Computed values

compound	theory	result
the gas-phase protolysis Al(C2H5)(CH3O)2 + CH3OH → Al(CH3O)3 + C2H6	ωB97X-D3(BJ)	Al-O bond length in the first product (bond formed by the reaction) 1.68 angstrom; Al-O Mayer BO (bond formed, product 1) 1.18; Al Hirshfeld charge (first product) 0.71 e; length of the new hydrogen–carbon bond in the second reaction product 1.10 angstrom; Mayer's bond order for the new hydrogen-carbon bond in the second-listed product 0.98
homogeneous gas-phase protolytic reaction between Al(CH₃O)₂Cl and CH₃OH producing Al(CH₃O)₃ and HCl	ωB97X-D3(BJ)	Al-O bond length in the first product (bond formed by the reaction) 1.68 angstrom; Al-O Mayer BO (bond formed, product 1) 1.18; Al Hirshfeld charge (first product) 0.71 e; length of the new hydrogen–chlorine bond in the second reaction product 1.28 angstrom; Mayer's bond order for the new hydrogen-chlorine bond in the second-listed product 0.99